Computed values

Task: estimate the r2SCAN on HSE06 geometries result for a zinc-on-gallium antisite neighboring a tungsten substitutional on indium in InGaZnO4 (P2/m, no. 10) (Ga and Zn ordered in rows, charge 0, spin 1, on the In site with 6 O at a mean 2.19 Å, about Cs symmetry, nucleus: In with 6 O at 2.14 to 2.24 Å, 3.34 Å from the atom with the most spin, mean of 2 alike) (remark: sensitive to the k-mesh; the isotropic part lacks core polarization).
Answer: A_iso(¹¹⁵In) 304 MHz and anisotropic ¹¹⁵In hyperfine interaction constant b (A∥ = a + 2b) 2.47 MHz

Q: What does PBEsol on HSE06 geometries give for Zn on In's site next to interstitial F in bixbyite In2O3 (Ia-3) (charge -1, spin 1/2, on the In site with 6 O at a mean 2.18 Å, about C1 symmetry, nucleus: In with 1 F at 2.15 Å and 6 O at 2.15 to 2.28 Å, 2.2 Å from the atom with the most spin) (remark: the isotropic part lacks core polarization)?
A: The A_iso(¹¹⁵In) is -76.0 MHz and the anisotropic ¹¹⁵In hyperfine interaction constant b (A∥ = a + 2b) is 0.74 MHz.

Q: What does HSE06 give for a vacant phosphorus site neighboring a tin substitutional on indium in InP (charge +1, spin 1/2, about Cs symmetry, nucleus: In with 4 P at 2.55 to 2.58 Å, 4.22 Å from the atom with the most spin, mean of 2 alike) (remark: this charge is never the stable one; the isotropic part lacks core polarization)?
A: The A_iso(¹¹⁵In) is 85.8 MHz and the anisotropic ¹¹⁵In hyperfine interaction constant b (A∥ = a + 2b) is 5.35 MHz.

Q: What does r2SCAN on HSE06 geometries give for a nitrogen substitutional on oxygen neighboring an indium substitutional on zinc in ZnO (charge +1, spin 1/2, about C1 symmetry, nucleus: In with 3 O at 2.05 to 2.07 Å and 1 N at 2.07 Å, part of the defect, 2.07 Å from the atom with the most spin) (remark: the isotropic part lacks core polarization)?
A: The A_iso(¹¹⁵In) is -199 MHz and the anisotropic ¹¹⁵In hyperfine interaction constant b (A∥ = a + 2b) is 3.43 MHz.

Task: estimate the r2SCAN on HSE06 geometries result for In on Ga's site next to a vacancy of N in wurtzite GaN (P63mc) (charge +2, spin 1/2, about Cs symmetry, nucleus: In with 3 N at 2.10 to 2.11 Å, part of the defect and with the most spin) (remark: the isotropic part lacks core polarization).
Answer: A_iso(¹¹⁵In) 635 MHz and anisotropic ¹¹⁵In hyperfine interaction constant b (A∥ = a + 2b) 90.3 MHz

Task: estimate the DD-PBE0 on HSE06 geometries result for a zirconium substitutional on hafnium neighboring an indium substitutional on hafnium in m-HfO2 (charge 0, spin 1/2, about C1 symmetry, nucleus: In with 7 O at 2.09 to 2.49 Å, part of the defect, 2.49 Å from the atom with the most spin) (remark: the isotropic part lacks core polarization).
Answer: A_iso(¹¹⁵In) -124 MHz and anisotropic ¹¹⁵In hyperfine interaction constant b (A∥ = a + 2b) 2.75 MHz